{"formula": "SrMgAg₂Ga₂", "sg": "P3̄m1, no. 164", "case": "(112̄0) slab, 9.0 Å film", "xc": "AM05", "workfunction [eV]": 3.28}